Computed values

## elementary step CH₃CH₂OH* → CH₂CH₂OH* + H* on C₂H₅-covered Ru(0001) with 4.9 preadsorbed C₂H₅ per nm², 1.02 nm² cell
rev-vdW-DF2 results
remark: the layer has a lower arrangement that the search missed; the search may have missed a lower arrangement of the layer
carbon-hydrogen distance in the activated complex (bond being broken): 1.50 Å
magnitude of the TS imaginary frequency with the slab atoms held fixed: 997 cm^-1
total net Bader charge of the adsorbed species in the TS geometry: -0.15 e
ZPE correction to E_a,fwd: -0.14 eV

## reaction MoCp(CO)2(NO)* → Mo(cyclo[CCHCHCHCH])(CO)2(NO)* + H* on Mo(110) precovered with 9.1 CO per nm², 1.75 nm² cell
rev-vdW-DF2 results
remark: the barrier may be too high, as the path starts above the reactants' lowest state; the layer rearranges into a higher form than its reference, and a lower one may exist
carbon-hydrogen distance in the activated complex (bond being broken): 1.64 Å
magnitude of the TS imaginary frequency with the slab atoms held fixed: 817 cm^-1
total net Bader charge of the adsorbed species in the TS geometry: -2.51 e
ZPE correction to E_a,fwd: -0.17 eV

## H elimination from the amidinate complex Ir(Me-amd)(CO)₂* to Ir(CH₃NC(CH₃)NCH₂)(CO)₂* + H* on the Si-covered (7.4 per nm²) (111) face of iridium, 1.61 nm² cell, Me-amd: N,N'-dimethylacetamidinate
rev-vdW-DF2 results
remark: the surface itself rearranges
carbon-hydrogen distance in the activated complex (bond being broken): 1.83 Å
magnitude of the TS imaginary frequency with the slab atoms held fixed: 622 cm^-1
total net Bader charge of the adsorbed species in the TS geometry: -1.11 e
ZPE correction to E_a,fwd: -0.18 eV